Calculated properties

| Crystal | Space group | System | Functional | Computed energy gap [eV] | measured |
|---|---|---|---|---|---|
| Mn₃Cu₂Cd₃ | Immm, No. 71 | - | LDA | 0.00 | - |
| Pb5SnS3Te3 | P3m1 | - | GW (G0W0@r2SCAN) | 0.82 | - |
| LaMnGe | Pmmn, No. 59 | all spins aligned parallel | HSE06 | 0.00 | - |
| zinc-blende CdSe | F4̄3m, No. 216 | under biaxial strain of +0.8% in the (110) plane | HSE12s | 1.54 | unstrained CdSe (zincblende, F-43m): band gap = 1.7 eV (300 K) |
| BaPbTi₂O₆ | Amm2, No. 38 | - | PBEsol0 | 3.76 | - |
| Ge₄STe₃ | R3m, No. 160 | - | rSCAN | 0.28 | - |
| Pd₃Ag₂ | P4/mmm, No. 123 | under biaxial strain of -1% in the (001) plane | AM05 | 0.00 | - |
| Ta2TiWCo8 | P-4m2 | at 4 GPa | N12 | 0.00 | - |